Calculated properties

* Cd-doped wurtzite ZnO with Cd on 25% of cation sites, (0001) growth plane, 0% biaxial strain, disorder represented by a single quasi-random Zn36Cd12O48 supercell: GGA-PBEsol (remark: not checked against measurements; the gap is narrow, which makes responses unsure) clamped static relative permittivity perpendicular to the c axis 12.02, εzz (static, z ∥ c) at constant strain 12.63
* wurtzite ZnO with Sn on 2.08% of the cation sites and compensating vacancies on 2.08% of the cation sites, stress-free, one quasi-random Zn46SnO48 cell: r2SCAN+rVV10 (remark: not checked against measurements) clamped static relative permittivity perpendicular to the c axis 8.95, εzz (static, z ∥ c) at constant strain 9.99
* wurtzite AlN with Sr on 25% of the cation sites and Sn on 25% of the cation sites, stress-free, one quasi-random Al24Sr12Sn12N48 cell: r2SCAN+rVV10 (remark: the gap is narrow, which makes responses unsure) clamped static relative permittivity perpendicular to the c axis 11.67, εzz (static, z ∥ c) at constant strain 13.61
* wurtzite Zn0.67Mg0.33O with titanium substituted on 4.17% of cation sites and a compensating cation-vacancy concentration of 4.17% of cation sites, fully relaxed, single Zn28Mg16Ti2O48 SQS: r2SCAN+rVV10 (remark: not checked against measurements; the cell is held, and may deform if free) clamped static relative permittivity perpendicular to the c axis 7.45, εzz (static, z ∥ c) at constant strain 14.41
* wurtzite GaN alloyed with Mg and Ti at 16.7% and 16.7% of the cation sites, respectively, (0001) growth plane, +2% biaxial strain, disorder represented by a single quasi-random Ga32Mg8Ti8N48 supercell: GGA-PBEsol (remark: not checked against measurements) clamped static relative permittivity perpendicular to the c axis 12.12, εzz (static, z ∥ c) at constant strain 14.29
* wurtzite GaN alloyed with Zn and Ge at 12.5% and 12.5% of the cation sites, respectively, fully relaxed, single Ga36Zn6Ge6N48 SQS: GGA-PBEsol (remark: not checked against measurements) clamped static relative permittivity perpendicular to the c axis 10.79, εzz (static, z ∥ c) at constant strain 11.95
* vacancy-compensated Na-doped wurtzite ZnO (Na on 8.33% of cation sites, vacancies on 4.17% of O sites), fully relaxed, single Zn44Na4O46 SQS: LDA (remark: not checked against measurements) clamped static relative permittivity perpendicular to the c axis 9.19, εzz (static, z ∥ c) at constant strain 9.89
* Cd-doped wurtzite ZnS with Cd on 33.3% of cation sites, fully relaxed, single Zn32Cd16S48 SQS: r2SCAN+rVV10 (remark: not checked against measurements) clamped static relative permittivity perpendicular to the c axis 8.47, εzz (static, z ∥ c) at constant strain 8.97, ε∞ perpendicular to c 5.44, high-frequency relative permittivity ε∞ along c 5.55
* Ca-doped wurtzite ZnS with Ca on 4.17% of cation sites, fully relaxed, single Zn46Ca2S48 SQS: GGA-PBEsol (remark: not checked against measurements) clamped static relative permittivity perpendicular to the c axis 8.70, εzz (static, z ∥ c) at constant strain 9.28, ε∞ perpendicular to c 5.92, high-frequency relative permittivity ε∞ along c 6.04